DFT results

| crystal | method | remark | reaction energy from total electronic energies [eV] | Gibbs reaction energy at 200 °C, all gases at 1 bar each [eV] | Gibbs reaction energy at 300 °C, all gases at 1 bar each [eV] | Gibbs reaction energy at 400 °C, all gases at 1 bar each [eV] |
|---|---|---|---|---|---|---|
| formation of solid ruthenium from RuCl₄(g) and 2 H₂(g) with release of 4 HCl(g) | RPBE//rev-vdW-DF2 | this method missed its lab check, putting depositions too far uphill | -1.73 | -2.34 | -2.47 | -2.60 |